DFT results

tellurantimony (Sb$_2$Te$_3$) (+2.4% [1-100]/[11-20] shear strain) was studied in r2SCAN+D3(BJ), where its average distance from each atom to its closest neighbor equals 3.019 Å, its shortest bond length from Sb to its first coordination sphere equals 2.984 Å and its longest Sb bond length in the first coordination shell equals 3.168 Å.
Within PET-OMat-S (machine-learned potential), orthorhombic TaNbP$_2$ (Pmm2, No. 25) (+1.5% (010) biaxial strain) is found to have an elastic strain energy of 6.742 meV/atom and an average in-plane normal stress (+ tensile, − compressive) of 4.402 GPa.
Within PBEsol+DMFT, tetragonal Ba$_2$SrRuS$_6$ (I4/m, No. 87) is found to have a highest long-lived on-site d-electron moment in the paramagnetic (PM) phase of 0.281 μB, a largest instantaneous d-electron local moment of 1.298 μB and a quasiparticle mass enhancement of 1.290.
Within DFT-PBEsol, monoclinic NbPd$_2$ (C2/m, No. 12) is found to have an average volume per atom of 15.2 A^3/atom.